Calculated properties

formula & space group & case & theory & remark & result \\
\hline
amorphous Ga2O3 & - & Ga atom (bonded to 5 O at 1.87 to 2.09 Å), defect-free, quenched sample 1 & r²SCAN with semicore states & such values missed their lab check; a learned potential made the glass & nuclear quadrupole coupling constant C_Q of ⁷¹Ga -17.3 MHz \\
rutile SnO$_2$ & P4$_2$/mnm, No. 136 & Au-on-Sn substitution, charge +1, no free-carrier scattering, 1e20 defects/cm³, 300 K, relaxation-time approximation & PBEsol (partly with r²SCAN force constants) + T-matrix and Boltzmann transport & the same calculation in r2SCAN missed its lab check on dopants that give free carriers; the defect's scattering is probably a little low & frequency below which phonons carry 50% of the heat 2.7 THz; Λ$_{ph}$ at 50% cumulative κ$_{ph}$ 62 nm \\
alpha-Al$_2$O$_3$ & R$\bar{3}$c, No. 167 & N-on-O substitution, charge +5, N relaxed off the site, like an interstitial beside a vacancy, no free-carrier scattering, 1e20 defects/cm³, averaged over directions & r²SCAN + T-matrix and Boltzmann transport & this method missed its lab check on dopants that give free carriers & LTC at 300 K with the defect modelled solely by its mass difference ΔM 39.5 W/(m K) \\
bare Ru(0001) slab & - & reaction Ru(EtCp)2 → C14H17Ru* + H* (by C-H scission; Ru(EtCp)2 = bis(ethylcyclopentadienyl)ruthenium) at a full inhibitor layer of butanoic acid (bound by nPrCOOH → C4H7O2* + ½ H2; 6.3 per nm²), 1.57 nm² cell, gas at 10 Pa & transition-state theory on r²SCAN+rVV10 & not checked against measurements; a structure isn't fully relaxed; from a constrained structure, not a true saddle; the inhibitors move aside, over an unknown barrier; with estimated vibrations & Arrhenius activation energy of the reaction from the adsorbed state at 250 °C 3.97 eV; log10 of the frequency factor for reaction of the adsorbed molecule in s⁻¹ at 250 °C 12.8; log k (base 10, k in s⁻¹) for the surface reaction from the adsorbed state at 250 °C -25.4; log10 of the reactive sticking probability at 250 °C -39.5 \\
B2 RuAl & - & - & r²SCAN+SOC & not checked against measurements & total EPC strength λ 0.383; transport EPC constant λ$_{tr}$ 0.407; Allen-Dynes logarithmic average phonon frequency 19.5 meV \\
polar dissociation of an isolated GeBrI$_3$ molecule to GeBrI$_2$⁺ and I⁻ by electron impact & - & - & CCSD(T)//ωB97X-D3(BJ) & not checked against measurements & thermochemical onset at 0 K 7.06 eV \\
single Cd adatom on freestanding graphene with a four-atom hole (one C and its three neighbours) passivated by one H per rim atom (6 rim atoms) & - & where it lands, in a periodic sheet of 74 atoms & r²SCAN+rVV10 & - & adatom-side work function 4.30 eV \\
amorphous In-Ga oxide (In:Ga = 3:1) & - & Ga atom (with a share of the trapped electrons; neighbours O at 1.84, 1.90 and 1.99 Å; nearest metal In at 2.82 Å; 1.6 Å from the defect) at an O vacancy holding one H (charge -1; as H on metal; the missing O was bonded to 4 In; nearest metals Ga at 1.6 Å, In at 2.2 Å, In at 2.3 Å, In at 2.6 Å and In at 3.7 Å) & HSE06 ΔSCF on r²SCAN geometries & not checked against measurements; a learned potential made the glass; it may ionize in a larger cell; metals trap two of the electrons, and in HSE06 such forms are almost never as stable as charge +1; without the cell's charged background, about 0.2 eV higher per unit of positive charge & E$_B$(Ga 2p) − ⟨E$_B$(Ga 2p, defect-free film)⟩ -0.56 eV \\
a-GaZnO (Ga:Zn = 5:1) & - & Ga atom (neighbours O at 1.89, 1.90 and 1.99 Å; nearest metal Ga at 2.97 Å; 1.96 Å from the defect) with the most spin in its sphere at an O vacancy holding one H (charge 0; as H on metal; the missing O was bonded to 2 Ga and 1 Zn; nearest metals Ga at 1.9 Å, Ga at 2.0 Å, Zn at 2.3 Å, Ga at 3.2 Å and Ga at 3.3 Å) & r2SCAN meta-GGA & a learned potential made the glass; it may ionize in a larger cell; this form is never the stable one in HSE06 & spin-up minus spin-down s-electron count in the atomic PAW sphere 0.241 electrons; p-projected spin density integrated over the atomic PAW sphere 0.142 electrons; d contribution to the atomic spin moment inside the PAW sphere -0.005 electrons \\
HfCl$_4$* dissociation to HfCl$_3$* + Cl* over Si-terminated HfSi(210) (lattice constants b < c < a) & - & - & rev-vdW-DF2 & this method missed its lab check & activation energy (E$_a$) relative to the adsorbed reactant state 0.40 eV; E$_a$,app (from the gas-phase reactant) -2.30 eV \\
amorphous 4:2:3 indium-gallium-zinc oxide & - & O atom (bonded to 1 In and 2 Ga; 2.87 Å from the defect) at an O vacancy (charge 0; the missing O was bonded to 1 In, 1 Ga and 2 Zn; nearest metals Ga at 1.7 Å, Zn at 1.9 Å, Zn at 2.0 Å, In at 2.9 Å and Ga at 3.2 Å) & r2SCAN meta-GGA & not checked against measurements; a learned potential made the glass; with the core hole its sign may differ & ΔE$_B$(O 1s, initial state) with respect to the pristine-film O average 0.28 eV; initial-state chemical shift of the O 1s XPS binding energy from the same atom's defect-free value -0.14 eV \\
tetragonal cesium copper selenide CsCu$_4$Se$_3$ & P4/mmm, No. 123 & r2SCAN structure & PBEsol + Boltzmann transport with a constant mean free path & the same calculation in r2SCAN missed its lab check; so anisotropic that a polycrystal's value can lie far from the mean & weak-field ordinary Hall coefficient at 295 K with the magnetic field along the a axis 13.7 ×10⁻¹⁰ m³/C; low-field ordinary Hall coefficient R$_H$ at 295 K for B ∥ c 8.12 ×10⁻¹⁰ m³/C; 295 K ordinary Hall coeff. (low field, avg. over directions, − for electrons, + for holes) 11.8 ×10⁻¹⁰ m³/C \\
MoO$_2$I$_2$* → MoO$_2$I* + I* on Mo(110) precovered with 8.9 C/nm² & - & 1.12 nm² cell & optB88-vdW//rev-vdW-DF2 & the same calculation in rev-vdW-DF2 missed its lab check on clean surfaces' barriers; the layer has a lower arrangement that the search missed; the surface itself rearranges; the layer rearranges into a higher form than its reference, and a lower one may exist; may include a further rebuilding of the surface; the top lies below the separated reactants or products & E$_a$,app (from the gas-phase reactant) -6.59 eV \\
amorphous 2:1:2 indium-gallium-zinc oxide & - & Ga atom (bonded to 4 O; 2.93 Å from the defect) at interstitial H (charge -1; as a hydroxyl; nearest metals Zn at 2.5 Å, In at 2.7 Å, Ga at 2.7 Å, Ga at 2.9 Å and Ga at 3.0 Å) & HSE06 on r²SCAN geometries & such values missed their lab check; a learned potential made the glass; it may ionize in a larger cell; metals trap two of the electrons, and in HSE06 such forms are almost never as stable as charge +1; includes a lasting rearrangement of the glass & nuclear quadrupole coupling constant C_Q of ⁷¹Ga 27.5 MHz \\
amorphous Cu65N35 & - & melt-quenched & LDA on PBEsol geometries & some light atoms bonded to each other; partly a metal with trapped N2 molecules; its elements have begun to separate, so it may depend on the cell's size; not fully relaxed; a learned potential made the glass & N(E$_F$) 0.21 states/(eV atom) \\
the gas-phase dissociation Pt(MeCp)Me3 → PtMe3 + MeCp & - & - & B2GP-PLYP-D3(BJ)//ωB97X-D3(BJ) & not checked against measurements & bond dissociation energy at 0 K 3.51 eV \\